Computed values

* WMoTeSe2S in P3m1: r2SCAN+rVV10 reflectance at a wavelength of 450 nm 45 %, reflectance at a wavelength of 550 nm 43 %, reflectance at a wavelength of 633 nm 41 %, reflectance at a wavelength of 650 nm 41 %
* Mn2RuZnN in P4/mmm, No. 123: r2SCAN reflectance at a wavelength of 450 nm 45 %, reflectance at a wavelength of 550 nm 53 %, reflectance at a wavelength of 633 nm 58 %, reflectance at a wavelength of 650 nm 57 %
* PdSbAs2 in C2/m, No. 12: r2SCAN reflectance at a wavelength of 450 nm 61 %, reflectance at a wavelength of 550 nm 57 %, reflectance at a wavelength of 633 nm 58 %, reflectance at a wavelength of 650 nm 58 %
* Sc2AgAu2Zn3 in P-4m2: r2SCAN reflectance at a wavelength of 450 nm 37 %, reflectance at a wavelength of 550 nm 47 %, reflectance at a wavelength of 633 nm 64 %, reflectance at a wavelength of 650 nm 67 %
* Ni3InGa2 in P6/mmm: r2SCAN reflectance at a wavelength of 450 nm 49 %, reflectance at a wavelength of 550 nm 59 %, reflectance at a wavelength of 633 nm 65 %, reflectance at a wavelength of 650 nm 66 %
* SrHfRh in P4/nmm, No. 129: r2SCAN reflectance at a wavelength of 450 nm 45 %, reflectance at a wavelength of 550 nm 45 %, reflectance at a wavelength of 633 nm 51 %, reflectance at a wavelength of 650 nm 51 %
* niobium hemicarbide (Nb2C) in P-3m1, No. 164: r2SCAN reflectance at a wavelength of 450 nm 50 %, reflectance at a wavelength of 550 nm 52 %, reflectance at a wavelength of 633 nm 54 %, reflectance at a wavelength of 650 nm 54 %
* Mg4Zn3Ga in R-3m, No. 166: r2SCAN reflectance at a wavelength of 450 nm 73 %, reflectance at a wavelength of 550 nm 75 %, reflectance at a wavelength of 633 nm 90 %, reflectance at a wavelength of 650 nm 90 %